Computed values

Formula, Symmetry, Theory, Volume per atom [A^3/atom]
orthorhombic YSc3BiTe3 (yttrium scandium bismuth telluride), "Amm2, No. 38", DFT-LDA, 25